r2SCAN+SOC predicts that electrons in rhombohedral ScH₆P₃O₁₂ in R3c, #161 (remark: The electrons are so heavy that they may hop rather than move in bands, which the calculation assumes) has a thermopower at 900 K for a doping level of 1e+18 cm⁻³ of -851 μV/K, a thermopower at 900 K for a doping level of 1e+19 cm⁻³ of -653 μV/K, a thermopower at 900 K for a doping level of 1e+20 cm⁻³ of -454 μV/K and a thermopower at 900 K for a doping level of 1e+21 cm⁻³ of -256 μV/K.